Calculated properties

When a single Cu adatom at a B step (with a triangular microfacet), with Ru in every second site of its edge, of Cu(111) is calculated with transition-state theory on PBEsol (remark: the same calculation in r2SCAN+rVV10 missed its lab check on barriers; the added element's arrangement is assumed; the prefactor is assumed, and may be tenfold off; only a scale, as the barrier is under 3 kT), the rate per path of descending the step by exchange (100 °C) is 1.4e+11 s⁻¹, the rate per path of descending the step by exchange (250 °C) is 2.9e+11 s⁻¹ and the rate per path of descending the step by exchange (400 °C) is 4.4e+11 s⁻¹.